First-principles data

| Crystal | Symmetry | Method | Result |
|---|---|---|---|
| Na2AuAs | Cmcm, #63 | r²SCAN | As NQCC (absolute value) 69.4 MHz; highest As NQR frequency 34.8 MHz |
| Bi2Cu2HfO4S2 | I4/mmm, #139 | r²SCAN | Cu NQCC (absolute value) 4.95 MHz; highest Cu NQR frequency 2.48 MHz; principal component of the electric field gradient at the hafnium site 3.28 ×10²¹ V/m²; quadrupole asymmetry parameter for hafnium 0.00; Hf NQCC (absolute value) 267 MHz; highest Hf NQR frequency 57.2 MHz |